Calculated properties

With DFT-HSE06, we obtain for interstitial Ti in 1T-HfS2 [P-3m1] (with the pure elements as reservoirs) (remark: a lower state may be missing; not converged with the cell's size; the guest may have taken a host atom's site; a hybrid suits this metal reservoir poorly; not checked against measurements) a formation energy (charge +4, Fermi level at VBM) of -5.79 eV.
With r2SCAN with HSE06 band edges, we obtain for La_Al in ordered Ga0.875Al0.125As [F-43m, #216] (ordered alloy, under the most favorable growth conditions for the defect, Δμ_La = -2.77 eV and Δμ_Al = -0.37 eV relative to the elemental phases) (remark: not converged with the cell's size; the defect may not keep this charge in a larger cell; not checked against measurements) a formation energy (charge +1, Fermi level at VBM) of 3.04 eV.
With r2SCAN+rVV10 with HSE06 band edges + a hydrogenic model with r2SCAN's band mass, we obtain for Zn on Bi's site in rhombohedral Bi2Se3 [R-3m] (in the growth that favours it most, with chemical potentials relative to the elements of -1.66 eV for Zn and -1.09 eV for Bi) (remark: not checked against measurements) a formation energy (charge 0, Fermi level at VBM) of 1.03 eV.
Calculations on Pt on Mg's site in MgZnSe2 [P-4m2] (an ordered alloy, in the growth that favours it most, with chemical potentials relative to the elements of -0.2 eV for Pt and -2.38 eV for Mg) with r2SCAN+rVV10 with HSE06 band edges (remark: not checked against measurements) yield a formation energy (charge +2, Fermi level at VBM) of 1.05 eV, a formation energy (charge +1, Fermi level at VBM) of 1.12 eV, a formation energy (charge 0, Fermi level at VBM) of 2.09 eV, a formation energy (charge -1, Fermi level at VBM) of 4.00 eV, a formation energy (charge -2, Fermi level at VBM) of 6.63 eV and a defect formation energy with E_F halfway between the VBM and CBM of 2.09 eV.
With DFT-HSE06, we obtain for interstitial Ta in Al7BN8 [Cm] (an ordered alloy, with the pure elements as reservoirs) (remark: a lower state may be missing; a hybrid suits this metal reservoir poorly; not checked against measurements) a formation energy (charge 0, Fermi level at VBM) of 4.29 eV, a formation energy (charge -1, Fermi level at VBM) of 7.31 eV and a formation energy (charge -2, Fermi level at VBM) of 12.26 eV.
Calculations on Pt_C in Si2CN4 (silicon carbodiimide nitride) [Aea2, #41] (Δμ_Pt = 0 eV, Δμ_C = 0 eV, relative to the elemental phases) with r2SCAN with HSE06 band edges + a polaron self-interaction correction (remark: the host itself is unstable; the chemical potentials are unsure; not converged with the cell's size; not checked against measurements) yield a formation energy (charge +1, Fermi level at VBM) of 4.00 eV.
Calculations on Ta_i in normal spinel magnesium aluminate (dopant-favourable growth limit, μ_Ta − μ_Ta(elemental) = 0 eV) with r2SCAN with HSE06 band edges (remark: a lower state may be missing; not checked against measurements) yield a formation energy (charge +2, Fermi level at VBM) of 0.27 eV, a formation energy (charge +1, Fermi level at VBM) of 5.88 eV, a formation energy (charge 0, Fermi level at VBM) of 11.99 eV, a formation energy (charge -1, Fermi level at VBM) of 18.89 eV and a formation energy (charge -2, Fermi level at VBM) of 26.19 eV.
With r2SCAN with HSE06 band edges, we obtain for Se_F in rutile magnesium fluoride (dopant-favourable growth limit, (Δμ_Se, Δμ_F) = (0, -4.27) eV with respect to the elements) (remark: not checked against measurements) a formation energy (charge +1, Fermi level at VBM) of 0.12 eV, a formation energy (charge 0, Fermi level at VBM) of 3.95 eV, a formation energy (charge -1, Fermi level at VBM) of 9.81 eV and a defect formation energy with E_F halfway between the VBM and CBM of 3.95 eV.
With r2SCAN with HSE06 band edges + a polaron self-interaction correction, we obtain for Ba on Zr's site in HfZrO4 [P21] (an ordered alloy, in the growth that favours it most, with chemical potentials relative to the elements of -5.74 eV for Ba and -9.04 eV for Zr) (remark: not converged with the cell's size; not checked against measurements) a formation energy (charge -1, Fermi level at VBM) of 6.64 eV.
With r2SCAN with HSE06 band edges, we obtain for Ni_Al in ordered In0.25Al0.75As [P-43m, #215] (ordered alloy, under the most favorable growth conditions for the defect, Δμ_Ni = -0.36 eV and Δμ_Al = -1.02 eV relative to the elemental phases) (remark: the defect may not keep this charge in a larger cell; not checked against measurements) a formation energy (charge +2, Fermi level at VBM) of 1.96 eV.
With r2SCAN+rVV10 with HSE06 band edges, we obtain for Er_Bi in BiSbTe3 [P2/m, #10] (ordered alloy, Er and Bi chemical potentials of 0 and 0 eV, respectively, referenced to the pure elements) (remark: an unsure finite-size correction; the guest's 4f shell is frozen; not checked against measurements) a formation energy (charge 0, Fermi level at VBM) of -3.19 eV and a defect formation energy with E_F halfway between the VBM and CBM of -3.19 eV.
With r2SCAN with HSE06 band edges, we obtain for a substitutional Ir impurity at the Bi site in Aurivillius-phase SrBi₂Ta₂O₉ [Cmc2₁, No. 36] (growth conditions chosen to minimise the dopant's formation energy, chemical potentials of 0 eV (Ir) and -1.24 eV (Bi) referenced to the elements) (remark: an unsure finite-size correction; not checked against measurements) a formation energy (charge +6, Fermi level at VBM) of -5.19 eV.